[an independent-particle absorption spectrum (r2SCAN+rVV10, shifted to G0W0's gap)] Rb2Se3 (space group Cmc21), gap: G0W0, wavelength: 480, thickness: 500: refractive index at a wavelength of 480 nm = 2.72, 480 nm birefringence = 1.277